[r²SCAN] a-InGaZnO4 (low density, 5.53 g/cc), O atom (bonded to 1 Ga and 2 Zn; 3.20 Å from the defect) at an O vacancy (charge 0; the missing O was bonded to 2 Ga and 2 Zn; nearest metals Ga at 1.2 Å, Zn at 1.8 Å, Zn at 1.9 Å, Ga at 2.6 Å and Ga at 2.9 Å) (remark: such values missed their lab check; a learned potential made the glass): ¹⁷O C_Q = 4.82 MHz, electric field gradient asymmetry parameter = 0.89